1. Si(111), with one H on each top Si atom, etch step (*Si)3SiCl + HF(g) → (*Si)2SiClF + *SiH (HF breaking the Si-Si back bond), 1.15 nm² cell: r2SCAN+rVV10 (remark: its k-points omit Γ, so the gap may be too wide) position of the slab's highest filled level prior to reaction, with the vacuum level set to zero -5.25 eV, slab conduction band minimum (CBM) including surface states, relative to vacuum, before reaction -3.83 eV
2. α-cristobalite SiO2(101) slab with 4.9 single Si–OH groups per square nanometer of surface, reaction O-H* + BEt3 → O-BEt2* + C2H6 (first ligand exchange), cell area 1.63 nm²: r2SCAN+rVV10 ε_HOMO of the product slab relative to the vacuum level after removal of any volatile product -6.91 eV, lowest unoccupied eigenvalue of the final-state slab (E_vac = 0, any gas-phase product removed) -1.41 eV, Δμ⊥ per cell after the step vs. the surface before it (positive outward, any gas product removed) 0.14 e Å
3. β-Si3N4(0001) with 6.0 NH2 and 6.0 NH per nm², reaction N-SiH(NH2)2* + NH3 → N-Si(NH2)3* + H2 (co-reactant's ligand exchange; following N-H* + SiH2Cl2 → N-SiH2Cl* + HCl and then N-SiH2Cl* + NH3 → N-SiH2(NH2)* + HCl and then N-SiH2(NH2)* + NH3 → N-SiH(NH2)2* + H2; the grafted Si is bonded to one NH of the surface), 1.50 nm² cell: r2SCAN+rVV10 ε_HOMO of the starting slab relative to the vacuum level -4.58 eV, lowest unoccupied orbital energy of the unreacted slab on the vacuum scale -0.72 eV, outward dipole moment of the cell at the transition state relative to the unreacted surface 0.21 e Å
4. bare AlN(10-10) slab, etch step *AlBr + HBr(g) → *AlBr-Br + H (on 1 N), where Br is shared with Al (HBr splitting its H-Br bond; once the site has reacted with 1 HBr), cell area 0.93 nm²: r2SCAN+rVV10 position of the slab's highest filled level prior to reaction, with the vacuum level set to zero -6.24 eV, slab conduction band minimum (CBM) including surface states, relative to vacuum, before reaction -3.27 eV